formula & case & theory & remark & result \\
\hline
the reaction Mo(C6H6)2* → Mo(cyclo[CCHCHCHCHCH])(C6H6)* + H* on Mo(110) precovered with 11.4 H per nm² & 1.75 nm² cell & harmonic transition-state theory on optB88-vdW//rev-vdW-DF2 & the same calculation in rev-vdW-DF2 missed its lab check on clean surfaces' barriers; the barrier may be too high, as the path starts above the reactants' lowest state; may be too fast, as any rise to the separated fragments isn't counted & log10 of the forward rate constant in s⁻¹ (200 °C) 6.2; log10 of the forward rate constant in s⁻¹ (300 °C) 7.3; log10 of the forward rate constant in s⁻¹ (400 °C) 8.1 \\
loss of one H atom from adsorbed CH$_3$C(O)CHCHC(CC)CC to the Ru(10$\bar{1}$1) surface, leaving CH$_2$C(O)CHCHC(CC)CC* and H* & - & harmonic transition-state theory on optB88-vdW//rev-vdW-DF2 & the same calculation in rev-vdW-DF2 missed its lab check on barriers; the barrier may be far too high, as the path may not begin at the reactant's lowest pose & log10 of the forward rate constant in s⁻¹ (200 °C) 6.9; log10 of the forward rate constant in s⁻¹ (300 °C) 7.9; log10 of the forward rate constant in s⁻¹ (400 °C) 8.7; log10 of the backward rate constant in s⁻¹ (300 °C, per site at unit coverages) 3.8 \\